{"formula": "diffusion of the pair of substitutional C and a vacancy on Si sites along the Σ11 (113)[1-10] symmetric tilt grain boundary in fluorite NiSi2", "xc": "RPBE", "remark": "not checked against measurements; the defect's lowest form includes an antisite, and might come apart", "ΔE_seg (reference: same defect in bulk NiSi2, negative = segregation favored) [eV]": -1.83}